Calculated properties

| Crystal | Symmetry | System | Method | Remark | Result |
|---|---|---|---|---|---|
| zinc-blende GaP | F-43m | Co on Ga's site, with the pure elements as reservoirs | rev-vdW-DF2 with HSE06 band edges | not checked against measurements | defect formation energy E^f for a mid-gap Fermi level 1.23 eV; ground-state defect charge for E_F − E_V = E_g/2 -1 e |
| C-type yttrium(III) oxide | - | Zn dopant on an Y site (Zn_Y), on the 24d site with 6 O neighbours at a mean 2.28 Å, with the pure elements as reservoirs | rev-vdW-DF2 with HSE06 band edges | not checked against measurements | defect formation energy E^f for a mid-gap Fermi level 6.62 eV; ground-state defect charge for E_F − E_V = E_g/2 -1 e |
| tetragonal GeSi3 | P-4m2 | Ga dopant on a Si site (Ga_Si), an ordered alloy, on the 2g site with 2 Si + 2 Ge neighbours at a mean 2.38 Å, with the pure elements as reservoirs | r2SCAN with HSE06 band edges | not checked against measurements | defect formation energy E^f for a mid-gap Fermi level 0.34 eV; ground-state defect charge for E_F − E_V = E_g/2 -1 e |
| wurtzite zinc monoxide | P63mc | Ce dopant on a Zn site (Ce_Zn), with the pure elements as reservoirs | HSE06 | a hybrid suits this metal reservoir poorly; not checked against measurements | defect formation energy E^f for a mid-gap Fermi level -5.05 eV; ground-state defect charge for E_F − E_V = E_g/2 2 e; formation energy in the +2 charge state with the Fermi level at the valence band maximum -7.59 eV; formation energy in the +1 charge state with the Fermi level at the valence band maximum -6.22 eV |
| monoclinic zirconium oxide | P21/c | Cu in an interstitial position (Cu_i), with the pure elements as reservoirs | rev-vdW-DF2 with HSE06 band edges | a lower state may be missing; not checked against measurements | defect formation energy E^f for a mid-gap Fermi level 2.08 eV; ground-state defect charge for E_F − E_V = E_g/2 1 e |
| HfZrO4 | Cmmm | Al on Zr's site, with the pure elements as reservoirs | r2SCAN with HSE06 band edges | not checked against measurements | defect formation energy E^f for a mid-gap Fermi level 2.92 eV; ground-state defect charge for E_F − E_V = E_g/2 -1 e |
| monoclinic tungstic oxide | P21/c | N in an interstitial position (N_i), with the pure elements as reservoirs | HSE06 | a lower state may be missing; not checked against measurements | defect formation energy E^f for a mid-gap Fermi level 1.54 eV; ground-state defect charge for E_F − E_V = E_g/2 3 e; formation energy in the +3 charge state with the Fermi level at the valence band maximum -3.12 eV; formation energy in the +1 charge state with the Fermi level at the valence band maximum 1.34 eV; formation energy in the 0 charge state with the Fermi level at the valence band maximum 3.86 eV |
| ZnInGaO4 | R3m | Ce on In's site, with the pure elements as reservoirs | HSE06 | a hybrid suits this metal reservoir poorly; not checked against measurements | defect formation energy E^f for a mid-gap Fermi level -5.92 eV; ground-state defect charge for E_F − E_V = E_g/2 1 e; formation energy in the +1 charge state with the Fermi level at the valence band maximum -7.44 eV; formation energy in the 0 charge state with the Fermi level at the valence band maximum -4.74 eV |